First-principles data

When iron on the germanium site (FeGe) in triclinic CaGe2O5 (1b site (0, 0, 0.5)) is calculated with r2SCAN with HSE06 band edges, the emission bandwidth at 300 K for hole capture by a center of charge -1 is 0.65 eV.

When an aluminum interstitial (Al(i)) in Al2Cs3Sb3 in P21/m is calculated with r2SCAN+rVV10 with HSE06 band edges, the emission bandwidth at 300 K for hole capture by a center of charge 0 is 0.28 eV.